Simulation summary

crystal; symmetry; functional; remark; relative energy E_rel (reference: I41/amd ordering) [meV per atom]
Cd2 S1 Se1; Cccm, No. 66; MS0; doubtful: it includes the strain energy of another functional's geometry; 0.296